Computed values

RhCo [R-3m], -3% equibiaxial strain in (11-20) by DFT (PBEsol) (remark: doubtful) → energy relative to the unstrained cell 38.09 meV/atom
α-cristobalite SiO2 [P41212], +2% uniaxial strain along [001], other dimensions held by non-SCC DFTB (tight binding) → energy relative to the unstrained cell 0.677 meV/atom, uniaxial stress, positive in tension 0.812 GPa
ordered Sn0.2Ge0.8S0.2Te0.8 [R3m], -0.75% equibiaxial strain in (11-20) by rev-vdW-DF2 → energy relative to the unstrained cell 0.884 meV/atom, mean in-plane stress, positive in tension -0.636 GPa
PbHgSeTe [P6_3mc], +1.6% equibiaxial strain in (0001) by PBE+D3(BJ) → energy relative to the unstrained cell 2.672 meV/atom, mean in-plane stress, positive in tension 0.735 GPa
WMo7 [P2/m], +2.4% biaxial strain in the (100) plane by DFT-LDA (remark: doubtful) → energy relative to the unstrained cell 22.75 meV/atom
zinc-blende CdTe [F-43m], -0.8% uniaxial strain along [001] by PW91 → energy relative to the unstrained cell 0.163 meV/atom, uniaxial stress, positive in tension -0.171 GPa
beta-Ag2Se, +1.5% equibiaxial strain in (001), other strain components zero by r2SCAN meta-GGA → energy relative to the unstrained cell 3.973 meV/atom, mean in-plane stress, positive in tension 2.071 GPa
CdZn2S3 [Imm2], +1% equibiaxial strain in (100) by Stillinger-Weber (force field) → energy relative to the unstrained cell 1.570 meV/atom, mean in-plane stress, positive in tension 1.157 GPa
LaGa2 [P6/mmm], +1% equibiaxial strain in (0001) by PET-OMat-S (machine-learned potential) → energy relative to the unstrained cell 2.061 meV/atom, mean in-plane stress, positive in tension 1.362 GPa
ordered RuGe0.25Si0.75 [R3], +2% equibiaxial strain in (0001) by PET-OMAD-S (machine-learned potential) → energy relative to the unstrained cell 12.09 meV/atom, mean in-plane stress, positive in tension 7.177 GPa
Hg2ZnTe3 [Imm2], uniaxially strained by -2.25% along [100], zero transverse strain by Stillinger-Weber (force field) → energy relative to the unstrained cell 3.712 meV/atom, uniaxial stress, positive in tension -1.630 GPa
In2Ga2N3As [Pmm2], +1% equibiaxial strain in (100) by MACE-MPA-0 (machine-learned potential) → energy relative to the unstrained cell 1.641 meV/atom, mean in-plane stress, positive in tension 1.607 GPa
ordered InP0.8As0.2 [R3m], sheared by +6.75% between the [0001] and [1-100] axes by DFT (PBEsol) → energy relative to the unstrained cell 9.656 meV/atom, shear stress 1.727 GPa
Fe2PtPdNi4 [Pmmm], +1% equibiaxial strain in (001) by EAM (force field) → energy relative to the unstrained cell 0.901 meV/atom, mean in-plane stress, positive in tension 1.181 GPa
Hf2Au [I4/mmm], -1.5% equibiaxial strain in (001) by PET-MAD-S 1.6 (machine-learned potential) → energy relative to the unstrained cell 2.474 meV/atom, mean in-plane stress, positive in tension -1.411 GPa
TaWMo2Se8 [Cm], uniaxially strained by +1.5% along [010] by r2SCAN+rVV10 → energy relative to the unstrained cell 2.323 meV/atom, uniaxial stress, positive in tension 2.411 GPa
In2GaAs3 [P6_3mc], -1% equibiaxial strain in (0001) by DFT-LDA → energy relative to the unstrained cell 2.185 meV/atom, mean in-plane stress, positive in tension -1.375 GPa
ordered W0.5Mo0.5O3 [P2_1], -3% equibiaxial strain in (001) by PET-MAD-S 1.6 (machine-learned potential) → energy relative to the unstrained cell 4.745 meV/atom, mean in-plane stress, positive in tension -1.705 GPa
W2MoSi6 [C2/m], +1% equibiaxial strain in (010) by MACE-MPA-0 (machine-learned potential) → energy relative to the unstrained cell 4.952 meV/atom, mean in-plane stress, positive in tension 5.795 GPa
K2PtC2 [P-3m1], +2% equibiaxial strain in (0001), other strain components zero by DFT (PBE) → energy relative to the unstrained cell 1.590 meV/atom, mean in-plane stress, positive in tension 1.003 GPa
Y2Sc5N7 [R-3m], -2.25% equibiaxial strain in (0001) by DFT (PBEsol) → energy relative to the unstrained cell 18.07 meV/atom, mean in-plane stress, positive in tension -10.81 GPa
molybdite (MoO3), uniaxially strained by +2% along [100], zero transverse strain by rev-vdW-DF2 → energy relative to the unstrained cell 0.025 meV/atom, uniaxial stress, positive in tension 0.513 GPa
WS2, atomically thin sheet, biaxial strain ε∥ = +1% by WC → energy relative to the unstrained cell 3.181 meV/atom, mean in-plane stress, positive in tension 1.771 N/m
In3Al4P3As4 [R3m], uniaxially strained by +0.8% along [0001] by DFT (PBEsol) → energy relative to the unstrained cell 0.554 meV/atom, uniaxial stress, positive in tension 0.932 GPa